* TiNbSe (titanium niobium selenide) (P4/nmm), free-standing 2D crystal, 2 layers thick: HSE12+SOC work function φ 4.39 eV
* HfRuSi (hafnium ruthenium silicide) (Pnma), (100) facet, slab thickness = 12.7 Å: PBEsol work function φ 4.78 eV
* Ti<sub>2</sub>SnN (titanium tin nitride) (P6<sub>3</sub>/mmc), (11-20) facet, slab thickness = 6.3 Å: HSE06 work function φ 3.89 eV
* intermetallic Ba<sub>2</sub>AuCu (Amm2), (110) facet, slab thickness = 9.7 Å: BLYP work function φ 0.91 eV
* intermetallic NbW<sub>2</sub>Mo<sub>8</sub> (C2/m), (110) facet, slab thickness = 8.3 Å: HSE06 work function φ 4.11 eV
* WRh3 (P63/mmc), (10-11) surface, 9.6 Å film: r²SCAN+SOC work function φ 4.62 eV
* intermetallic Hf<sub>5</sub>VRu<sub>4</sub> (P4/mmm), (110) facet, slab thickness = 4.5 Å: r2SCAN (remark: not the ground state; doubtful) work function φ 4.00 eV
* intermetallic Pd<sub>6</sub>AgZn<sub>2</sub> (Fmmm), (010) facet, slab thickness = 10.9 Å: PBEsol work function φ 5.06 eV
* intermetallic Y<sub>4</sub>ScCu<sub>5</sub> (P4/mmm), (101) facet, slab thickness = 13.3 Å: HSE06 work function φ 3.36 eV
* CsPo (P6<sub>3</sub>/mmc), (11-20) facet, slab thickness = 6.2 Å: PBEsol (remark: doubtful) work function φ 1.93 eV
* Sc3Pt4In (R-3m), (10-10) surface, 4.0 Å film: r2SCAN work function φ 3.49 eV
* Hf<sub>2</sub>ZrC<sub>2</sub>N (P-3m1), (11-20) facet, slab thickness = 8.1 Å: HSE06 work function φ 3.24 eV
* Mo2Rh2Pt5 (C2/m), (100) surface, 8.2 Å film: r2SCAN work function φ 4.98 eV
* Hf<sub>6</sub>In<sub>2</sub>N (hafnium indium nitride) (P-3m1), (0001) facet, slab thickness = 20.4 Å: HSE06 work function φ 4.27 eV
* intermetallic YPd<sub>2</sub>Ga, (100)-oriented film, approx. thickness 7 Å, In instead of the outermost Ga: LDA work function φ 4.64 eV
* intermetallic ScRuPtSn (I-4m2), (100) facet, slab thickness = 4.3 Å: HISS work function φ 3.58 eV